DFT results

Q: What does DFT (PBEsol) give for NaYGe2O6 (space group P4/mmm)?
A: The lattice parameter along the a axis is 3.724 Å, the length of lattice vector c is 7.536 Å, the crystallographic density Dx is 5.611 g/cm³, the nearest-neighbor distance averaged over all atoms is 2.009 Å, the minimum first-shell distance around Na is 2.633 Å and the longest Na–neighbour distance in the first coordination sphere is 2.804 Å.